Calculated properties

ScZrNiSi₂ (space group C2/m); DFT-r2SCAN; interband ε2 (3 eV) 14; interband ε2 (5 eV) 9.6
Fe₃B₄ (space group Immm); DFT-r2SCAN; interband ε2 (0.5 eV) 34; interband ε2 (0.75 eV) 28; interband ε2 (1 eV) 28; interband ε2 (1.25 eV) 29; interband ε2 (1.5 eV) 25; interband ε2 (2 eV) 18
TiAu₂Zn₂ (space group Cmcm); DFT-r2SCAN; interband ε2 (0.5 eV) 60; interband ε2 (0.75 eV) 47; interband ε2 (1 eV) 39; interband ε2 (1.25 eV) 30; interband ε2 (1.5 eV) 25; interband ε2 (2 eV) 18
La₆Zn₅Ge (space group Cmmm); DFT-r2SCAN; interband ε2 (3 eV) 11; interband ε2 (5 eV) 5.4
ScMg₃Ag₂ (space group Pmc2₁); DFT-r2SCAN; interband ε2 (0.5 eV) 117; interband ε2 (0.75 eV) 60; interband ε2 (1 eV) 49; interband ε2 (1.25 eV) 40; interband ε2 (1.5 eV) 27; interband ε2 (2 eV) 17
Y₂ScHfN₄ (space group P2/m); DFT-r2SCAN; interband ε2 (3 eV) 2.7; interband ε2 (5 eV) 4.1
Sr₆Pd₂Au (space group P3̄1m); DFT-r2SCAN; interband ε2 (3 eV) 3.2; interband ε2 (5 eV) 2.0
BaRu₄P₁₂ (space group Im3̄); DFT-r2SCAN; interband ε2 (3 eV) 14; interband ε2 (5 eV) 17
LaNiSi2 (space group Cmmm); DFT-r2SCAN; interband ε2 (3 eV) 12; interband ε2 (5 eV) 11
Pd₅Ag₄Zn (space group P4/mmm); DFT-r2SCAN; interband ε2 (0.5 eV) 14; interband ε2 (0.75 eV) 15; interband ε2 (1 eV) 17; interband ε2 (1.25 eV) 15; interband ε2 (1.5 eV) 15; interband ε2 (2 eV) 14
Mg₈NiCu₂ (space group C2/m); DFT-r2SCAN; interband ε2 (0.5 eV) 108; interband ε2 (0.75 eV) 47; interband ε2 (1 eV) 27; interband ε2 (1.25 eV) 24; interband ε2 (1.5 eV) 26; interband ε2 (2 eV) 19
Zr7Bi2 (space group P-62m); DFT-r2SCAN; interband ε2 (0.5 eV) 71; interband ε2 (0.75 eV) 55; interband ε2 (1 eV) 44; interband ε2 (1.25 eV) 34; interband ε2 (1.5 eV) 30; interband ε2 (2 eV) 23